{"compound": "m-hafnium oxide", "system": "Bi on the Hf site (Bi(Hf)), N↑ − N↓ equivalent to 1 μB at q = 0 and 0 μB at q = -1", "method": "HSE06 hybrid DFT", "remark": "one charge is never the lowest (negative U); such barriers missed their lab check, and real ones can be far lower", "classical electron capture barrier at charge 0 from the configuration coordinate diagram [eV]": 1.90, "Marcus barrier for electron capture in charge state 0 [eV]": 2.20}
{"compound": "hexagonal gallium nitride", "system": "Os on the Ga site (Os(Ga)), N↑ − N↓ equivalent to 1 μB at q = +2 and 0 μB at q = +1", "method": "HISS", "remark": "such barriers missed their lab check, and real ones can be far lower", "classical electron capture barrier at charge +2 from the configuration coordinate diagram [eV]": 2.26, "Marcus barrier for electron capture in charge state +2 [eV]": 2.18, "Marcus activation energy for hole capture by the defect in charge state +1 [eV]": 0.18}
{"compound": "β-Si3N4", "space_group": "P63/m", "system": "B on Si's site next to interstitial H, net spin 1 μB at charge -1 and 0 μB at charge -2, in a metastable form at charge -2", "method": "HSE06 hybrid DFT", "remark": "one charge is never the lowest (negative U); it has rearranged away from the named sites; the pair isn't bound at some charges; one vibration describes it poorly; such barriers missed their lab check, and real ones can be far lower", "classical electron capture barrier at charge -1 from the configuration coordinate diagram [eV]": 0.46, "Marcus barrier for electron capture in charge state -1 [eV]": 0.06, "Marcus activation energy for hole capture by the defect in charge state -2 [eV]": 0.23}
{"compound": "monoclinic gallium oxide", "system": "Cr on the Ga site (Cr(Ga)), Ga sublattice position coordinated by 4 O atoms, mean separation 1.84 Å, total spin magnetization 1 μB (charge state +2), 2 μB (charge state +1), metastable state of the +1 defect", "method": "HISS", "remark": "such barriers missed their lab check, and real ones can be far lower", "classical electron capture barrier at charge +2 from the configuration coordinate diagram [eV]": 1.40, "Marcus barrier for electron capture in charge state +2 [eV]": 1.53}